| formula | case | theory | remark | energy change on moving the solute from a substitutional site in bulk Cu to the free-surface site where cleavage leaves it [eV] |
|---|---|---|---|---|
| Ag dopant in an asymmetrical Σ9 [1-10] (111)/(-1-15) tilt grain boundary of FCC Cu | solute coverage of one atom per 1.00 nm² | DFT-r2SCAN | not checked against measurements | -0.60 |